Pb₃SeTe₂ (Immm, No. 71), (001) in-plane biaxial strain of -1% by BEEF-vdW -> strain-induced change in total energy 1.685 meV/atom, average in-plane normal stress (+ tensile, − compressive) -0.782 GPa
Hf-Cu compound HfCu₂ (P6/mmm, No. 191), (0001) in-plane biaxial strain of +2.25% by r2SCAN+SOC (remark: doubtful) -> strain-induced change in total energy 11.81 meV/atom
scandium aluminum nitride Sc₂AlN₃ (Immm, No. 71), uniaxial ε_[001] = -1.5%, ε⊥ = 0 by r2SCAN meta-GGA -> strain-induced change in total energy 3.908 meV/atom, uniaxial normal stress (compression negative) -7.645 GPa
Ge₂SiC (Pmm2, No. 25), (001) in-plane biaxial strain of +3% by r2SCAN+D3(BJ)-ATM (remark: doubtful: the k-mesh, or the interpolation on it, may be too coarse) -> strain-induced change in total energy 17.89 meV/atom, average in-plane normal stress (+ tensile, − compressive) 5.377 GPa
AlB4N3P2 (R3m), -2% biaxial strain in the (0001) plane by r2SCAN meta-GGA -> strain-induced change in total energy 13.33 meV/atom, average in-plane normal stress (+ tensile, − compressive) -11.87 GPa
NaSbSe₂ (R3̄m, No. 166), (112̄0) in-plane biaxial strain of +1.5% by PBEsol+D3(BJ) -> strain-induced change in total energy 2.935 meV/atom, average in-plane normal stress (+ tensile, − compressive) 1.243 GPa
scandium copper gallium oxide ScCu₂GaO₄ (P3̄m1, No. 164), (0001) in-plane biaxial strain of +1.5% by PET-OMat-S (machine-learned potential) -> strain-induced change in total energy 3.748 meV/atom, average in-plane normal stress (+ tensile, − compressive) 3.179 GPa
lead tin telluride PbSnTe₂ (R3m, No. 160), +1.2% uniaxial strain parallel to [11̄00] by CHGNet 0.3.0 (machine-learned potential) -> strain-induced change in total energy -0.858 meV/atom, uniaxial normal stress (compression negative) -0.021 GPa
InGa₃P₂Sb₂ (P4̄m2, No. 115), (001) in-plane biaxial strain of -2% by PET-MAD-S 1.6 (machine-learned potential) -> strain-induced change in total energy 5.948 meV/atom, average in-plane normal stress (+ tensile, − compressive) -1.886 GPa
InAl₃P₂As₂ (R3m, No. 160), (0001) in-plane biaxial strain of +1% by DFT (PBEsol) -> strain-induced change in total energy 2.223 meV/atom, average in-plane normal stress (+ tensile, − compressive) 1.540 GPa
magnesium zinc selenide MgZnSe₂ (P4̄m2, No. 115), (001) in-plane biaxial strain of +0.75% by mBEEF -> strain-induced change in total energy 0.986 meV/atom, average in-plane normal stress (+ tensile, − compressive) 0.602 GPa
gallium aluminum phosphide GaAl₂P₃ (P3m1, No. 156), -1.6% uniaxial strain parallel to [0001] by r2SCAN meta-GGA -> strain-induced change in total energy 2.866 meV/atom, uniaxial normal stress (compression negative) -2.703 GPa